DFT results

Q: What does SOGGA give for Al₃Cu₃SeS₅ [P31m]?
A: The heat of formation is -0.6 eV/atom.

Q: What does PET-OMat-S (machine-learned potential) give for In4AlSb5 [I-4m2]?
A: The heat of formation is -0.1 eV/atom.

Q: What does HSE06 give for Ba₂Ge₃Sn [Pmm2] (remark: doubtful: it includes the strain energy of another functional's geometry)?
A: The heat of formation is -0.5 eV/atom.

Task: estimate the r²SCAN+SOC result for TiZrSr₂N₄ [P4mm].
Answer: heat of formation -1.6 eV/atom

Task: estimate the r²SCAN result for In₄Au₃ [R3̄m].
Answer: heat of formation -0.2 eV/atom

Q: What does PBEsol give for cubic Laves phase Co₂La?
A: The heat of formation is -0.1 eV/atom.

Task: estimate the PBEsol result for Ca2CdZnTe4 [I-4].
Answer: heat of formation -0.8 eV/atom

Task: estimate the LDA result for BiIn₂SbO₈ [Immm].
Answer: heat of formation -1.7 eV/atom